First-principles data

DFT (r2SCAN) run on WSi₂ (space group I4/mmm, No. 139), free-standing 0.77 nm diameter [001] nanowire, 27 atoms per repeat, as W9Si18, in a competing nonmagnetic state (remark: not relaxed again in its lowest spin state; the magnetic state may be spurious) finished: ΔE per 27-atom cell with respect to the magnetic configuration with moments of up to 0.03 μB totalling 0.3 μB = 0.003 eV